Computed values

r2SCAN meta-GGA run on Fe2Zn in P-3m1 finished: fractional change in magnetic moment per fractional change in volume = 0.76, bulk modulus B = 147 GPa
r2SCAN meta-GGA run on Y2Pt2Ge in C2/c, No. 15 finished: optical dielectric constant (real part, 633 nm) = 1.4, imaginary permittivity ε″ at 633 nm = 16
r2SCAN meta-GGA run on Sr2Ag in C2/m (remark: metallic, and in good metals electrons carry most of the heat) finished: ratio of bulk to shear moduli (K/G) = 1.93, longitudinal sound velocity v_L = 2.85 km s⁻¹, speed of sound (transverse waves) = 1.58 km s⁻¹, average elastic wave velocity v_m = 1.76 km s⁻¹, Debye temperature (Θ_D) = 153 K, minimum lattice thermal conductivity = 0.29 W/(m K)
r2SCAN meta-GGA run on NaNd(SO4)2 in P-1 finished: ⟨q_Bader⟩(Na) = 0.92 e, ⟨q_Bader⟩(Nd) = 2.38 e, ⟨q_Bader⟩(S) = 4.09 e, ⟨q_Bader⟩(O) = -1.44 e
r2SCAN+rVV10 run on Tl2PuTeSe4 in P2/m, No. 10 finished: shortest Pu–Se bond length = 2.79 angstrom, shortest Te–Se bond length = 2.84 angstrom, shortest Tl–Se bond length = 3.11 angstrom
r2SCAN meta-GGA run on MgNi2RuC in P4/mmm finished: volume-normalized absorption cross section of a small nanosphere in water (400–700 nm) = 21 μm²/μm³, volume-normalized absorption cross section of a small nanosphere in water (700–1350 nm) = 3.9 μm²/μm³
r2SCAN meta-GGA run on Pt2Ag13 in P-1 finished: unscreened plasma frequency = 6.18 eV, root-mean-square Fermi velocity = 9.72 ×10⁵ m/s, electrical resistivity times electron MFP = 13.2 ×10⁻¹⁶ Ω m², minimum plasma energy ħω_p = 5.64 eV, maximum plasma frequency = 6.73 eV, figure of merit ρλ along the optimal transport axis = 11.5 ×10⁻¹⁶ Ω m²
r2SCAN meta-GGA run on YPt4Cu in F-43m, No. 216 finished: volume-normalized absorption cross section of a small nanosphere in water (400–700 nm) = 13 μm²/μm³, volume-normalized absorption cross section of a small nanosphere in water (700–1350 nm) = 4.8 μm²/μm³
r2SCAN+rVV10 run on BaIn3Bi2 in C2/m, No. 12 finished: mean energy of the filled bismuth 6s states measured from the Fermi level = -10.75 eV, bismuth 6p occupation number per atom = 3.6, mean energy of the filled bismuth 6p states measured from the Fermi level = -2.36 eV
r2SCAN meta-GGA run on Sc6As2P3Se in C2/m, No. 12 finished: resistivity–mean free path product along the worst axis = 38.8 ×10⁻¹⁶ Ω m²
r2SCAN meta-GGA run on MgGaRhO4 in P4122 finished: modulus of elasticity in shear = 83.3 GPa, elastic modulus (E) = 219 GPa, lateral contraction ratio ν = 0.32, D_calc = 5.92 g/cm³, bulk modulus B = 201 GPa, universal elastic anisotropy (A_U) = 0.02
r2SCAN+rVV10 run on C8H7F3O in P2_12_12_1, No. 19 finished: ΔE_f = -0.52 eV/atom